Calculated properties

InSiS3 (P-31m, #162)
functional: HSE06+D3
atomic volume: 20.8 Å³ per atom

Mn5OF11 (P1, #1)
functional: r2SCAN+U
atomic volume: 13.4 Å³ per atom

intermetallic Sc5NbRu6 (Immm, #71)
functional: DFT (r2SCAN)
atomic volume: 16.2 Å³ per atom

intermetallic Sr2NiIr2 (Immm, #71)
functional: DFT (r2SCAN)
atomic volume: 21.8 Å³ per atom

Ca2Ge2As3P (C2)
functional: r2SCANh
atomic volume: 24.9 Å³ per atom

Mg2GaSbN4 (Pc)
functional: DFT (r2SCAN)
atomic volume: 12.9 Å³ per atom

Na3LiTeO5 (P-1, #2)
functional: DFT (r2SCAN)
atomic volume: 11.7 Å³ per atom

Hf5Ge3 (P63/mcm)
functional: DFT (r2SCAN)
atomic volume: 19.0 Å³ per atom